DFT results

compound; space group; system; theory; remark; result
FePd3; P63/mmc; neutral point defect Fe_Pd, 24-atom cell, Fe-rich; MACE-MPA-0 (machine-learned potential); -; formation enthalpy 0.0 eV
RbO2F2; C2/m; (100) surface, 6.7 Å film; r2SCAN meta-GGA; -; DOS near EF (about ±0.2 eV) 0.232 states/eV per atom
Fe3Co3Ni(11-20) surface; R3m; 6.2 Å film; MEAM (force field); -; γ_surf 2.2 J m-2
AgCuSn(100) surface; I4/mmm; 8.2 Å film; HSE06 hybrid DFT; doubtful: it includes the strain energy of another functional's geometry; γ_surf 0.7 J m-2
MgCd4Se5(100) surface; I-4; 4.8 Å film; GGA-PBEsol; -; CBM depth below vacuum 4.4 eV
Co3PdNi2(11-20) surface; P3m1; 5.1 Å film; SOGGA; -; "DOS near EF (about ±0.2 eV) 1.311 states/eV per atom; spin polarization near the Fermi level -76.68 %; max. atomic spin moment ms 1.970 μB"
TlSe-type InGaTe2; -; point defect Ti_Ga, 1 in 8; HSE06 hybrid DFT; -; "calculated widest gap in the density of states around EF 0.329 eV; calculated E_LUMO − E_HOMO 0.000 eV"
SnGe11; Pmm2; neutral Li interstitial, 24-atom cell; GFN1-xTB (tight binding); -; DOS near EF (about ±0.4 eV) 0.202 states/eV per atom
Pd2AuSn; P4/mmm; -; GGA-PBEsol; -; DOS near EF (about ±0.4 eV) 0.506 states/eV per atom
Hf2TiSe6; -; atomically thin sheet; HISS; -; CBM depth below vacuum 5.0 eV
Co3PtNi2(001) surface; I41/amd; 5.3 Å film; r2SCAN meta-GGA; -; WF 4.5 eV
Cr4SnSe8; R-3m; neutral point defect V_Se (site 2 of 2), 26-atom cell; HSE06 hybrid DFT; -; "total magnetization of the cell 22.45 μB; max. atomic spin moment ms 3.163 μB"
Ta5Ti2C7; R-3m; -; GGA-PBEsol; -; B0 319 GPa
Tl4CdHgSe4; P2/m; -; PBEsol+D3; doubtful; conduction-band effective mass 0.33 mₑ
VPd2Ag(110) surface; P4/mmm; 9.8 Å film; HSE06 hybrid DFT; doubtful: it includes the strain energy of another functional's geometry; γ_surf 1.4 J m-2
Al2Cu; -; (010)-oriented slab, about 8 Å thick ({110} on the underlying cubic axes); HISS+SOC; -; calculated energy band gap 0.0 eV
BaGaP2O8; C2/m; neutral O vacancy (site 2 of 3), 36-atom cell; r2SCAN meta-GGA; -; "mean radial shift ⟨Δr⟩ of the defect's first neighbours (negative if inward) 0.941 Å; largest displacement of a host atom 1.109 Å"
Sr2Fe3O3S2; Pbam; neutral point defect V_O (6-fold site), 40-atom cell; HSE06 hybrid DFT; -; "DOS near EF (about ±0.4 eV) 0.049 states/eV per atom; spin polarization near the Fermi level -98.42 %; total magnetization of the cell 46 μB; max. atomic spin moment ms 3.438 μB"
CuNbO3; P-1; -; GGA-PBEsol; -; "Hill shear modulus 29.31 GPa; polycrystalline Young's modulus (Hill) 74.49 GPa; Hill-averaged Poisson ratio 0.271; longitudinal acoustic velocity (polycrystalline average) 4.104 km/s; polycrystalline shear wave velocity 2.301 km/s"
CoNiAl3; Imm2; (010) surface, 7.3 Å film; MACE-MPA-0 (machine-learned potential); -; γ_surf 1.7 J m-2
HgSe; Pnma; neutral point defect Se_Hg, 32-atom cell, Hg-rich; rVV10; -; formation enthalpy 0.9 eV
Co3PtCu4; P2/m; neutral point defect Cu_Pt, 32-atom cell, from the pure elements; PET-OMat-S (machine-learned potential); -; formation enthalpy 0.4 eV
AgIn5; P4/mmm; point defect Mg_In (site 3 of 3), 1 in 20; HSE06 hybrid DFT; -; substitution energy E_sub -0.4 eV
ScRuNiSi2(100) surface; I-4m2; 9.6 Å film; HSE06 hybrid DFT; doubtful: it includes the strain energy of another functional's geometry; γ_surf 2.3 J m-2